Task: estimate the r2SCAN result for the N-doped Σ17(410)[001] symmetric tilt grain boundary in fcc Cu (substitutional at the most compressed Cu site, one solute per 0.79 nm²) (remark: this method missed its lab check).
Answer: E_seg relative to an interstitial site in bulk Cu (negative if bound) -0.24 eV